Q: What does HSE06 give for ordered MnPS₁.₅Se₁.₅ (R3, rhombohedral) (-0.5% biaxial strain in the (0001) plane)?
A: The theoretical band-gap energy is 2.56 eV.

Q: What does HSE06 give for rock-salt ZnO (Fm-3m)?
A: The theoretical band-gap energy is 2.67 eV.
Experimentally, ZnO (phase not stated) has a band gap of 3.37 eV (bulk literature value).

Task: estimate the HSE06@PBE result for ordered ZnS₀.₈₇₅Se₀.₁₂₅ (Pm, monoclinic) (-1.5% uniaxial strain along [010]).
Answer: theoretical band-gap energy 2.80 eV

Task: estimate the LAK result for Zr₂HfO₆ (P-3m1, trigonal) (on the lattice of Zr2TiO6).
Answer: theoretical band-gap energy 4.25 eV

Task: estimate the LDA result for ordered Zr₀.₅Hf₀.₅Pb (Pmma, orthorhombic).
Answer: theoretical band-gap energy 0.00 eV

Task: estimate the GW (G0W0 from PBE) result for SrZrO₃ (P4mm, tetragonal) (at 3 GPa).
Answer: theoretical band-gap energy 4.99 eV

Task: estimate the B3PW91 result for Ni2In-type Rb₂S (P6₃/mmc, hexagonal).
Answer: theoretical band-gap energy 3.52 eV

Task: estimate the LAK result for Sr₂ZrSnO₆ (P4/mbm, tetragonal).
Answer: theoretical band-gap energy 3.96 eV

Q: What does PBEsol give for γ-HMnO₂ (P2₁/c, monoclinic) (+1.5% shear strain between [100] and [010]) (remark: doubtful: the k-points may have missed a band edge, or a crossing of bands)?
A: The theoretical band-gap energy is 0.66 eV.

Q: What does PBEsol give for Au₃Ga₃Sn₂ (Pmm2, orthorhombic)?
A: The theoretical band-gap energy is 0.00 eV.

Task: estimate the PBE0 result for HfSiC₂ (P6₃mc, hexagonal) (on the lattice of TiSiC2).
Answer: theoretical band-gap energy 2.31 eV

Q: What does AM05 give for BeZnS2 (R3m) (+3% biaxial strain in the (0001) plane)?
A: The theoretical band-gap energy is 3.11 eV.

Task: estimate the PBE result for B2 TiFe (at 2 GPa).
Answer: theoretical band-gap energy 0.00 eV
Experiment gives TiFe (CsCl type, Pm-3m) at ambient pressure a band gap of 0 eV (a metal, no gap).

Q: What does PBEsol give for Hf2GeSiO8 (I-4m2)?
A: The theoretical band-gap energy is 4.82 eV.

Q: What does HSE06@PBE give for LaTaO₄ (P2/c, monoclinic)?
A: The theoretical band-gap energy is 5.87 eV.

Task: estimate the r2SCAN result for a sheet of Pt4Se3S3Te2.
Answer: theoretical band-gap energy 0.26 eV